NiCr2TiSe6 (R3) by DFT (PBEsol) -> electronic density of states near the Fermi level (within about 0.2 eV) 0.439 states/eV per atom, spin polarisation near the Fermi level 18.30 %, max. atomic spin moment ms 2.498 μB
ZrSe (P63/mmc) by WC -> electronic density of states near the Fermi level (within about 0.2 eV) 0.362 states/eV per atom, average electron speed at the Fermi level 3.781 10⁵ m/s
1T-niobium disulphide by r2SCAN+rVV10 -> electronic density of states near the Fermi level (within about 0.2 eV) 0.593 states/eV per atom, average electron speed at the Fermi level 4.575 10⁵ m/s
Zr6Ge2N (No. 162), +2% biaxial strain in the (11-20) plane, other dimensions held by HISS -> electronic density of states near the Fermi level (within about 0.2 eV) 0.610 states/eV per atom, strain energy 13.26 meV atom⁻¹, average in-plane normal stress (+ tensile, − compressive) 4.977 GPa
TiTa2Si2 (No. 127) by DFT-LDA -> electronic density of states near the Fermi level (within about 0.2 eV) 0.300 states/eV per atom
TlGaSTe (P3m1), +3% biaxial strain in the (0001) plane, other dimensions held by r2SCAN+D3(BJ) -> electronic density of states near the Fermi level (within about 0.2 eV) 0.068 states/eV per atom, strain energy 12.46 meV atom⁻¹, average in-plane normal stress (+ tensile, − compressive) 2.264 GPa
Sn3Ge2Si3 (No. 156) by mBEEF -> electronic density of states near the Fermi level (within about 0.2 eV) 0.143 states/eV per atom
Ba2In5Al3 (No. 115), at 1.5 GPa by mTASK (remark: doubtful) -> electronic density of states near the Fermi level (within about 0.2 eV) 0.215 states/eV per atom
hexagonal WC (P-6m2), +0.75% biaxial strain in the (11-20) plane by HSEsol -> electronic density of states near the Fermi level (within about 0.2 eV) 0.087 states/eV per atom, strain energy 3.590 meV atom⁻¹, average in-plane normal stress (+ tensile, − compressive) 7.499 GPa
YAgCuPb (No. 216) by optPBE-vdW -> electronic density of states near the Fermi level (within about 0.2 eV) 0.358 states/eV per atom, average electron speed at the Fermi level 8.206 10⁵ m/s
HfTiN (No. 129) by DFT (PBEsol) -> electronic density of states near the Fermi level (within about 0.2 eV) 0.516 states/eV per atom, arithmetic mean of the Voigt and Reuss shear moduli 118.0 GPa, Hill-averaged Young's modulus 295.8 GPa, elastic stiffness constant C11 350.6 GPa, elastic stiffness constant C12 161.6 GPa, elastic stiffness constant C13 126.2 GPa
Sc2TaCo (No. 44) by DFT-LDA -> electronic density of states near the Fermi level (within about 0.2 eV) 0.964 states/eV per atom, average electron speed at the Fermi level 2.475 10⁵ m/s
TiCo5Al4 (No. 123), +3% uniaxial strain along [110] by DFT-LDA -> electronic density of states near the Fermi level (within about 0.2 eV) 0.606 states/eV per atom, spin polarisation near the Fermi level 1.06 %, max. atomic spin moment ms 0.079 μB
Ni2In3 (No. 164) by SCAN -> electronic density of states near the Fermi level (within about 0.2 eV) 0.307 states/eV per atom
WOs2Ni (P4/mmm), on the lattice of WFe2Ni by DFT (PBEsol) -> electronic density of states near the Fermi level (within about 0.2 eV) 0.385 states/eV per atom, average electron speed at the Fermi level 6.829 10⁵ m/s, arithmetic mean of the Voigt and Reuss shear moduli 305.2 GPa, Hill-averaged Young's modulus 799.2 GPa, elastic stiffness constant C11 1001 GPa, elastic stiffness constant C12 510.1 GPa
Y4PdAu2Zn (No. 166), -1% uniaxial strain along [11-20] by r2SCAN meta-GGA -> electronic density of states near the Fermi level (within about 0.2 eV) 0.532 states/eV per atom, strain energy 0.622 meV atom⁻¹, applied uniaxial stress (σ > 0 for tension) -0.867 GPa